First-principles data

[r2SCAN, harmonic] CaPtO3 (Cmcm), element: Ca: lowest optical phonon at Γ (negative if imaginary) by r2SCAN = 107 cm⁻¹, highest phonon at Γ without the LO shift by r2SCAN = 671 cm⁻¹, lowest phonon among the waves that double the cell (negative if imaginary) by r2SCAN = 58 cm⁻¹, most imaginary phonon (negative, or 0 if there is none) by r2SCAN = 0 cm⁻¹, top of the phonon spectrum by r2SCAN = 694 cm⁻¹, mean phonon frequency by r2SCAN = 371 cm⁻¹
[DFT (r2SCAN)] Mg3In (R-3m): calculated band gap = 0.0 eV; vs observed: Mg3In (AuCu3 type, Pm-3m): band gap = 0 eV (a metal, no gap)
[a fit to the RPA's screening (on r2SCAN's bands)] Zn2TeS (#8): inverse range of the screening = 1.22 Å⁻¹
[DFT (PBEsol)] Ta2Ru (#139), (001) facet: work function = 3.8 eV